amorphous In-Ga-Zn-O (In:Ga:Zn = 10:1:1), O atom (neighbours Ga at 1.85 Å (which has 5 O), In at 2.13 Å (5 O), In at 2.20 Å (5 O), In at 2.21 Å (6 O); 2.43 Å from the defect) at interstitial H (charge -1; as H on metal; nearest metals In at 2.0 Å, In at 2.0 Å, In at 2.5 Å, In at 3.0 Å and Zn at 3.1 Å) | r2SCAN meta-GGA (remark: such values missed their lab check; a learned potential made the glass; usually not the lowest form at this charge) | ¹⁷O quadrupole coupling C_Q (eQV_zz/h) -2.15 MHz | EFG asymmetry parameter η 0.59
amorphous In-Ga-Zn-O (In:Ga:Zn = 1:3:6), Zn atom (bonded to 5 O at 1.92 to 2.47 Å), defect-free, quenched sample 4 | LAK on r2SCAN geometries (remark: such values missed their lab check; a learned potential made the glass) | C_Q (e²qQ/h) of ⁶⁷Zn -19.6 MHz